Computed values

Formula & Symmetry & Case & Method & Remark & Result \\
\hline
ZB GaAs & - & Ga$_{\mathrm{As}}$-Be$_{\mathrm{Ga}}$ associate, charge +1 & r²SCAN & the ground state's spin is unsure & 2-atom average of the Ga net atomic charge (Bader) at 4.3 Å from the defect center 0.67 e; 2-atom average of the As net atomic charge (Bader) at 4.5 Å from the defect center -0.65 e; QTAIM charge of a single Ga atom 4.6 Å away from the defect centre 0.66 e; 2-atom average of the Ga net atomic charge (Bader) at 4.8 Å from the defect center 0.66 e; 2-atom average of the As net atomic charge (Bader) at 5.2 Å from the defect center -0.65 e; QTAIM charge of a single As atom 5.5 Å away from the defect centre -0.65 e \\
beta-Ga2O3 & C2/m & C on O's site next to interstitial Li, charge +1, on the O site with 3 Ga at 1.84 to 1.94 Å & r²SCAN & - & QTAIM charge of a single Ga atom 3.2 Å away from the defect centre 1.82 e; QTAIM charge of a single O atom 3.9 Å away from the defect centre -1.32 e; QTAIM charge of a single Ga atom 4.0 Å away from the defect centre 1.89 e; QTAIM charge of a single O atom 4.0 Å away from the defect centre -1.30 e; QTAIM charge of a single O atom 4.1 Å away from the defect centre -1.30 e; 2-atom average of the Ga net atomic charge (Bader) at 4.1 Å from the defect center 1.89 e \\
hexagonal GaN & - & O$_{\mathrm{N}}$-Li$_{\mathrm{Ga}}$ associate, charge -1, atom: Ga with 3 N at 1.92 to 1.93 Å and 1 O at 1.95 Å, 2.0 Å from the defect & r²SCAN & - & QTAIM atomic charge of Ga in the ground state 1.66 e; shift in the QTAIM atomic charge of Ga from its value in the defect-free crystal 0.05 e \\